Within PBEsol, MgSbS2Br [C2/m] is found to have a B_0 of 40 GPa. Sn3SSe5 [R3] was studied in MACE-MPA-0+D3(BJ) (machine-learned potential), where its B_0 equals 28 GPa.